At the r2SCAN level, Ba2Ca(BO3)2 [C2/m] shows an energy relative to the most stable decomposition products of -35 meV/atom.

According to r2SCAN, Ag2 Au3 O10 Sc5 [C2/m, no. 12] has an energy relative to the most stable decomposition products of 5 meV/atom.

According to r2SCAN, M'-thulium orthotantalate has an energy relative to the most stable decomposition products of -68 meV/atom.

At the r2SCAN level, Be2 N2 Yb1 [I4/mcm, no. 140] (remark: with spin-orbit coupling) shows an energy relative to the most stable decomposition products of 37 meV/atom.

According to r2SCAN, trimanganese silicide (Mn₃Si) [P4₂/n, no. 86] has an energy relative to the most stable decomposition products of 80 meV/atom and a density of states at the Fermi energy of 0.51 per eV per atom.

At the r2SCAN level, Mn1 Pt4 [Cmmm, no. 65] shows an energy relative to the most stable decomposition products of -3 meV/atom and a density of states at the Fermi energy of 0.72 per eV per atom.

At the r2SCAN level, Mo3 Nb2 Ni7 P11 S2 [P3m1, no. 156] shows an energy relative to the most stable decomposition products of 28 meV/atom, a cohesive energy (E_coh) of 4.89 eV per atom and a density of states at the Fermi energy of 0.36 per eV per atom.

According to r²SCAN+U, Al1 La1 O6 Sr1 V1 [I4̄m2, no. 119] has an energy relative to the most stable decomposition products of 23 meV/atom.

At the r2SCAN level, Al1 Cu1 Li1 [P3m1, no. 156] shows an energy relative to the most stable decomposition products of -4 meV/atom and a density of states at the Fermi energy of 0.21 per eV per atom.

According to r2SCAN, F6 Tl3 Y1 [P2₁/c, no. 14] (remark: with spin-orbit coupling) has an energy relative to the most stable decomposition products of 55 meV/atom.

At the r2SCAN level, Co4 Fe1 Mn3 Sb2 [I4/mmm, no. 139] shows an energy relative to the most stable decomposition products of 21 meV/atom and a density of states at the Fermi energy of 0.42 per eV per atom.